formula & space group & system & functional & remark & formation energy [eV per atom] & expt. \\
\hline
CaRhP & P4$_2$/mmc, no. 131 & - & DFT-r2SCAN & - & -0.62 & - \\
NbMo$_2$S$_4$Se$_2$ & P3m1, no. 156 & - & HSE06+D3(BJ) & doubtful: it includes the strain energy of another functional's geometry & -0.95 & - \\
SrScIr2Ga2 & P-3m1 & - & rev-vdW-DF2 & - & -0.70 & - \\
AuRuNiSi$_3$ & Pm, no. 6 & - & MACE-MPA-0 (machine-learned potential) & - & -0.28 & - \\
SrCoF4 & Cmcm & - & DFT-r2SCAN & - & -3.14 & - \\
HfSnPtS$_6$ & P-31c, no. 163 & - & optB86b-vdW & doubtful: it includes the strain energy of another functional's geometry & -0.87 & - \\
AuIn$_2$AsS$_2$ & I-4m2, no. 119 & - & DFT-r2SCAN & - & -0.37 & - \\
V$_2$RhPt & Cmmm, no. 65 & - & DFT-r2SCAN & - & -0.52 & - \\
V2Re2Se5Te3 & P3m1 & - & r²SCAN+D3(BJ) & doubtful: it includes the strain energy of another functional's geometry & -0.36 & - \\
Ag4MoTe4 & I-42m & - & vdW-DF-C09 & doubtful: it includes the strain energy of another functional's geometry & 0.30 & - \\
Cd$_2$SiGeP$_3$As & P1, no. 1 & - & DFT-r2SCAN & - & -0.21 & - \\
MnCo2Tl3 & P4/mmm & - & DFT-r2SCAN & - & 0.58 & - \\
In3Al2N5 & R-3m & - & WC & - & -0.51 & - \\
TlF (thallium(I) fluoride) & Cmcm, no. 63 & - & PET-MAD-S 1.6 (machine-learned potential) & doubtful: it includes the strain energy of another functional's geometry & -1.90 & TlF (Pbcm): formation enthalpy = -324.7 kJ/mol (298 K) \\
Y2As & P4/nmm & - & DFT-HSE06 & - & -1.08 & - \\
In$_5$Ga$_3$Sb$_4$As$_4$ & R3m, no. 160 & - & DFT-PBEsol & - & -0.11 & - \\
Ti$_5$Ir & Cmmm, no. 65 & - & DFT-r2SCAN & - & -0.36 & - \\
Cs$_2$PdF$_3$Br & Amm2, no. 38 & - & DFT-PBEsol & - & -1.94 & - \\
CuGaCl$_4$ & P-1, no. 2 & - & r²SCAN+D3(BJ) & doubtful: it includes the strain energy of another functional's geometry & -1.12 & - \\
NbPbAs & P4/nmm, no. 129 & - & DFT-HSE06 & - & 0.16 & - \\
IrC6N6H3 & P-31m & - & PET-OMat-S (machine-learned potential) & - & 0.13 & - \\
Rb$_3$TaSeTe$_3$ & R3m, no. 160 & - & rSCAN & doubtful: it includes the strain energy of another functional's geometry & -1.05 & - \\
Y$_2$Cu$_2$Te & P-6m2, no. 187 & - & MS2 & doubtful: it includes the strain energy of another functional's geometry & -0.73 & - \\
MgCdY$_6$Sn$_4$ & P4/mmm, no. 123 & - & DFT (LDA) & doubtful: it includes the strain energy of another functional's geometry & -0.57 & - \\
AgHgPS$_4$ & I-4, no. 82 & - & DFT-HSE06 & - & -0.27 & - \\
TiRhAgSn & F-43m, no. 216 & - & DFT-HSE06 & - & -0.44 & - \\
monoclinic WVS4 & C2/m, no. 12 & - & HSE06+D3(BJ) & - & -1.02 & - \\
GaIn4AsSb4 & R3m & - & DFT-r2SCAN & - & -0.22 & - \\
Ti$_4$AlGeC$_2$ & P-6m2, no. 187 & - & DFT (LDA) & doubtful: it includes the strain energy of another functional's geometry & -0.84 & - \\
Au$_2$C$_2$N$_2$SeS & Pm, no. 6 & - & DFT-PBEsol & - & 0.48 & - \\
ordered AlAs$_{0.4}$Sb$_{0.6}$ & R3m, no. 160 & - & r²SCAN+D3(BJ) & doubtful: it includes the strain energy of another functional's geometry & -0.33 & - \\
MgS & P63mc & started as P63mc & DFT-r2SCAN & - & -1.67 & MgS (Fm-3m): formation enthalpy = -1.793 eV/atom (298.15 K) \\